Simulation summary

CdMg2Te5Zn2 [I-4m2], Li_{Mg} by HSE06 hybrid DFT (remark: further charges may be stable) → (0/-) acceptor level above the valence band 0.12 eV, (0/-) acceptor level below the conduction band 2.21 eV
wadeite (K2O9Si3Zr), Zr_{Si} by DD-RSH-CAM → (0/-) acceptor level above the valence band 7.86 eV, (0/-) acceptor level below the conduction band 1.26 eV, (-/2-) double acceptor level above the valence band 8.37 eV, (-/2-) double acceptor level below the conduction band 0.76 eV, (2-/3-) triple acceptor level above the valence band 8.38 eV, (2-/3-) triple acceptor level below the conduction band 0.75 eV
cubic aluminum arsenide, As_{Al} by DD-RSH-CAM → (2+/+) double donor level above the valence band 0.80 eV, (2+/+) double donor level below the conduction band 1.44 eV, (+/0) donor level above the valence band 1.28 eV, (+/0) donor level below the conduction band 0.97 eV
sulvanite Cu3S4V [P-43m], Mo_{V} by DD-RSH-CAM (remark: further charges may be stable) → (+/0) donor level above the valence band 1.21 eV, (+/0) donor level below the conduction band 1.46 eV, (0/2-) transition level above the valence band 2.20 eV, (0/2-) transition level below the conduction band 0.46 eV